r2SCAN on HSE06 geometries run on monoclinic hafnium oxide, Lu_{Hf} defect, charge 0, spin 1/2, about C1 symmetry, nucleus: Lu with 7 O at 2.14 to 2.33 Å, part of the defect, 2.25 Å from the atom with the most spin (remark: a lower, rearranged state exists; the isotropic part lacks core polarization) finished: isotropic ¹⁷⁵Lu hyperfine coupling a = -21.4 MHz, anisotropic ¹⁷⁵Lu hyperfine constant b (A∥ = a + 2b) = 2.13 MHz
G0W0@ωB97X-D3(BJ)//ωB97X-D3(BJ) run on gaseous GeCpMe3, name: (cyclopentadienyl)trimethylgermane finished: ionisation energy of occupied level 7, counted from the highest, degenerate levels grouped = 13.7 eV, ionisation energy of occupied level 8, counted from the highest, degenerate levels grouped = 13.9 eV, ionisation energy of occupied level 9, counted from the highest, degenerate levels grouped = 14.3 eV, ionisation energy of occupied level 10, counted from the highest, degenerate levels grouped = 16.0 eV, ionisation energy of occupied level 11, counted from the highest, degenerate levels grouped = 17.0 eV, ionisation energy of occupied level 12, counted from the highest, degenerate levels grouped = 17.5 eV
HSE06 on r2SCAN geometries run on monolayer of MoS2, then modified (S replaced by 2 O: 5.7 per nm²), recoil ejection of Mo from the surface, Mo kicked along the outward surface normal, bonded by 3 Mo-S and 3 Mo-O bonds, 3.67 Å beneath the topmost atom, 1.40 nm² supercell, T = 0 K (remark: not checked against measurements) finished: single-point removal energy of neutral Mo with no geometry optimization = 13.28 eV
HSE06 run on wurtzite GaN (space group P63mc), Cd on Ga's site next to F on N's site, charge 0, spin 1/2, about C1 symmetry, nucleus: Cd with 3 N at 2.15 to 2.18 Å and 1 F at 2.36 Å, part of the defect, 3.13 Å from the atom with the most spin (remark: this charge is never the stable one) finished: N↑ − N↓ in the atom's Voronoi cell = 0.111 electrons, s-orbital spin population in the atom's PAW sphere = 0.024 electrons, p-orbital spin population in the atom's PAW sphere = 0.032 electrons, d contribution to the site's PAW-sphere spin magnetisation = 0.006 electrons, Nf↑ − Nf↓ in the atom's PAW sphere = 0.002 electrons
r2SCAN run on amorphous gallium-zinc oxide (2:1 Ga:Zn), O atom (bonded to 2 Ga; to 2 Ga and 1 Zn without the defect; 1.78 Å from the defect) at interstitial H (charge +1; as a hydroxyl; nearest metals Ga at 2.4 Å, Ga at 2.4 Å, Ga at 2.6 Å, Ga at 2.9 Å and Ga at 2.9 Å) (remark: not checked against measurements; a learned potential made the glass; includes a lasting rearrangement of the glass; without the cell's charged background, about 0.2 eV higher per unit of positive charge; with the core hole its sign may differ) finished: O 1s binding energy shift in the initial-state approximation, relative to the O mean in the pristine film = -0.20 eV, initial-state oxygen 1s core-electron binding energy minus that of the same atom without the defect = -0.41 eV
LDA on r2SCAN+rVV10 geometries run on a free-standing (-111) film of 6 cation layers cut from monoclinic (P21/c) ZrO2, bare, doped with 2 In for Zr and 1 O vacancy per 44 Å² cell, dopants in the outermost cation layer (remark: not checked against measurements) finished: In solution energy with bixbyite In₂O₃ as the In source and monoclinic ZrO₂ as the sink = 0.148 eV per In, dopant-induced shift in the vacuum-level step ΔE_vac (dopant side minus far side) = -0.43 eV
LDA run on a bilayer of PtSSe (Se-Pt-S from the bottom) on ZrS2 in AbC BaC stacking, sites lettered from the bottom, anions in capitals, strained to a common lattice (remark: not checked against measurements) finished: Ev vs. top-surface vacuum level = -6.502 eV, conduction band edge with respect to the vacuum level above the slab = -6.352 eV
r2SCAN+rVV10//rev-vdW-DF2 run on the reaction Mo(HBr)NBr2* → MoNBr2* + HBr* on Mo/N-terminated β-Mo2N(001) (remark: this method puts whole depositions too far uphill; a bond is so stretched that an adsorbate may be little more than its pieces) finished: ΔE_rxn (species adsorbed separately) = 0.01 eV
B2GP-PLYP-D3(BJ)//ωB97X-D3(BJ) run on gas-phase dissociative ionization of the ScCl₃–pyridine complex to ScCl₃⁺, free neutral pyridine and 2 electrons, py: pyridine (remark: not checked against measurements) finished: thermodynamic threshold energy at 0 K = 12.80 eV
rev-vdW-DF2 run on (101) surface of α-cristobalite SiO₂ with 4.9 Q³ silanols/nm², band of the Si-O stretch of O bonded to Hf and Si (mixed with the antisymmetric Hf-O stretch of O bonded to Hf and Si; the lower in wavenumber of 2 such; one mode per cell) at the reacting site after the step Hf-O-H* + SiMe3(NMe2) → Hf-O-SiMe3* + HNMe2 (earlier: HfCl4 binds at O-H and loses Cl as HCl, then H2O replaces the grafted group's Cl with OH, releasing HCl (three times)), cell area 1.6 nm² (remark: not checked against measurements; another conformer than in r2SCAN+rVV10; the product may have lower forms) finished: IIR per cell (E ⊥ surface) = 150 km/mol
r2SCAN run on diniobium nitride (space group P3̄1m), Ir interstitial migration finished: Bader charge of Ir in the lowest-energy configuration = -1.44 e, magnetic moment of the iridium atom in the minimum-energy configuration = 0 μB, relaxation volume in the lowest-energy state = 19.4 Å3, d_min(Ir-Nb) in the lowest-energy configuration = 2.30 angstrom, d_min(Ir-N) in the lowest-energy configuration = 2.38 angstrom
harmonic transition-state theory on r2SCAN+rVV10//rev-vdW-DF2 run on reaction AlH2(EtCp)* → AlH2* + (EtCp)* on Al-terminated NiAl(100) (remark: the same calculation in rev-vdW-DF2 missed its lab check on barriers; the barrier may be far too high, as the top wasn't joined to the reactant; no saddle, as the path falls straight to the products) finished: log10 of the reverse rate constant in s⁻¹ at 300 °C, per site at unit coverages = 4.7, log10 of the reaction probability per incident gas molecule at 300 °C = 0.0
ωB97X-D3(BJ) run on transition state of the gas-phase protolysis MoH2(EtCp)2 + HCOOH → MoH(EtCp)2(HCOO) + H2, on the singlet potential energy surface finished: abs(ν_imag) = 541 1/cm, molybdenum–hydrogen interatomic distance for the additional bond joining the reactants = 2.38 angstrom, MBO of the extra Mo–H bond between the two reactants = 0.16, sum of Hirshfeld charges on the atoms of the first reactant = 0.55 e
LAK on r2SCAN geometries run on amorphous 3:2:1 indium-gallium-zinc oxide, O atom (neighbours Ga at 1.85 Å (which has 4 O), Zn at 1.95 Å (4 O), In at 2.23 Å (5 O); 2.53 Å from the defect) at interstitial H (charge -1; as H on metal; nearest metals In at 1.8 Å, Zn at 2.1 Å, Ga at 2.7 Å, Zn at 3.1 Å and Ga at 3.5 Å) (remark: such values missed their lab check; a learned potential made the glass; usually not the lowest form at this charge) finished: electric quadrupole coupling constant C_Q of the O-17 nucleus = 5.28 MHz, quadrupole asymmetry parameter η = 0.55
PBEsol run on gallium arsenide, Sb interstitial migration, path: the lowest for long-range travel, charge +1 (remark: a rival form or path lies close; the same calculation in r2SCAN missed its lab check) finished: ΔVm (> 0 if the migration barrier rises under compression) = -3.4 Å3, rate of change of the diffusion barrier with equibiaxial tensile strain in the (001) plane, lowest value over orientations = 16 meV/%, strain derivative of the migration barrier for biaxial strain in the (001) plane (tensile positive), maximum over orientations = 16 meV/%, smallest signed change in migration barrier per unit tensile strain over all orientations, uniaxial stress along [110] = -44 meV/%, highest change in migration barrier per unit tensile strain over all orientations, uniaxial stress along [110] = 60 meV/%
HISS run on an O vacancy near the interface of HfSiO4 on Si(001), 4.0 Å into the amorphous HfSiO4 from interface 1, the upper (001) face of Si against HfSiO4, at a site bonded to 2 Hf + 1 Si (remark: one site in one model; includes a wider rearrangement of the stack; a nearby site is lower; a lower state of another sort isn't counted; the defect moves or rebonds away from this site; not converged with the cell's size; a lower structure may be missing; the same calculation in HSE06 missed its lab check) finished: Hubbard U of the defect level, U_eff, with q = +1 as the middle charge state = 0.33 eV
r2SCAN run on amorphous indium-zinc oxide (1:3 In:Zn), O atom (bonded to 1 In and 3 Zn; 3.36 Å from the defect) at interstitial H (charge +1; as a hydroxyl; nearest metals Zn at 2.3 Å, Zn at 2.5 Å, Zn at 2.5 Å, Zn at 2.5 Å and In at 2.6 Å) (remark: not checked against measurements; a learned potential made the glass; without the cell's charged background, about 0.2 eV higher per unit of positive charge; with the core hole its sign may differ) finished: O 1s binding energy shift in the initial-state approximation, relative to the O mean in the pristine film = 0.13 eV, initial-state oxygen 1s core-electron binding energy minus that of the same atom without the defect = 0.34 eV
r2SCAN with half a core hole run on amorphous indium-gallium oxide (1:5 In:Ga), O atom (neighbours Ga at 1.90 Å (which has 4 O), Ga at 1.93 Å (4 O), Ga at 1.97 Å (4 O); 1.5 Å from the defect) at an O vacancy (charge +2; the missing O was bonded to 3 Ga; nearest metals Ga at 1.4 Å, Ga at 2.2 Å, Ga at 2.4 Å, Ga at 3.4 Å and Ga at 3.5 Å), broadened by 1 eV, energy scale aligned to the experimental peak of ZnO (remark: not checked against measurements; a learned potential made the glass; the structure isn't a minimum in HSE06; includes a lasting rearrangement of the glass) finished: O K-edge absorption intensity at the top of peak 1 of 2 (as a cross section) = 1.35 Mb, σ_peak (O K-edge, 2nd of 2 peaks) = 0.44 Mb
RPBE on rescaled r2SCAN geometries run on gold (space group Fm3̄m), freestanding (111) thin film (t = 0.71 nm), 3 atomic layers thick, top surface covered by an ordered fluorine overlayer at 6.8 atoms nm⁻², T = 300 K, current ∥ [101̄] (remark: not checked against measurements) finished: G_ball/W (ΔEF = -0.2 eV) = 5.23 G₀/nm, G_ball/W (ΔEF = -0.1 eV) = 5.37 G₀/nm, G_ball/W (ΔEF = +0.1 eV) = 5.53 G₀/nm, G_ball/W (ΔEF = +0.2 eV) = 5.59 G₀/nm
HSE06 on r2SCAN geometries run on amorphous 10:1:1 indium-gallium-zinc oxide, O atom (bonded to 2 In and 1 Zn; 2.82 Å from the defect) at an O vacancy with one H 3.3 Å away (charge -1; as H on metal; the missing O was bonded to 2 Ga and 1 Zn; the metals nearest to the vacant site are Ga at 1.6 Å, In at 2.0 Å, Ga at 2.2 Å, Zn at 3.3 Å and In at 3.7 Å) (remark: such values missed their lab check; a learned potential made the glass; it may ionize in a larger cell; metals trap two of the electrons, and in HSE06 such forms are almost never as stable as charge +1; includes a lasting rearrangement of the glass) finished: electric quadrupole coupling constant C_Q of the O-17 nucleus = -3.60 MHz
HSE06 run on gallium phosphide, V_{P}–Zn_{Ga} pair, charge +1, spin 1/2, about C3v symmetry, nucleus: Ga with 3 P at 2.32 Å, with the most spin, mean of 3 alike (remark: this charge is never the stable one; the isotropic part lacks core polarization) finished: ⁶⁹Ga principal hyperfine coupling constant (smallest in magnitude) = 88.6 MHz, ⁶⁹Ga principal hyperfine coupling constant (second largest in magnitude) = 89.3 MHz, ⁶⁹Ga principal hyperfine coupling constant (largest in magnitude) = 197 MHz
r2SCAN run on ruthenium aluminide (space group Pm3̄m), vacancy-mediated migration of Os, substituting for Ru, as a complex with a vacant Ru site finished: Bader charge of Os in the lowest-energy configuration = -2.65 e, magnetic moment of the osmium atom in the minimum-energy configuration = 0 μB, relaxation volume in the lowest-energy state = -1.4 Å3, d_min(Os-Al) in the lowest-energy configuration = 2.59 angstrom, d_min(Os-Ru) in the lowest-energy configuration = 2.97 angstrom
HSE06 run on diamond cubic Si (space group Fd-3m), Au on Si's site next to interstitial Mn, net spin 4 μB at charge 0 and 5 μB at charge -1 (remark: such barriers missed their lab check, and real ones can be far lower) finished: classical electron capture barrier at charge 0 from the configuration coordinate diagram = 0.18 eV, nonradiative electron capture barrier in the Marcus approximation, charge state 0 before capture = 0.15 eV, non-radiative hole-capture barrier by Marcus theory, starting from charge state -1 = 1.44 eV
r2SCAN+rVV10 run on w-ZnS:Cd with Cd at 4.17% of cation sites, unstressed, disorder represented by a single Zn₄₆Cd₂S₄₈ quasirandom cell (remark: not checked against measurements) finished: lattice parameter a = 3.805 angstrom, unit-cell edge c = 6.247 angstrom